First-principles data

Calculations on tetragonal FeCl4 (I-42m) with DFT-r2SCAN yield a density of states N(E) averaged over approximately EF ± 0.2 eV of 0.948 states/eV per atom, a spin polarisation near the Fermi level of 99.96 % and a largest on-site spin moment of 3.421 μB.
With DFT-PBEsol, we obtain for tetragonal Fe3Pt2Pd5 (P4/mmm) (fixed Fe3Pt2Ni5 cell) (remark: doubtful) a density of states N(E) averaged over approximately EF ± 0.2 eV of 0.883 states/eV per atom, an E_MCA (positive: easy axis, negative: easy plane) of -0.139 meV atom⁻¹ and a uniaxial magnetocrystalline anisotropy constant Ku (positive for easy axis) of -1.900 MJ/m³.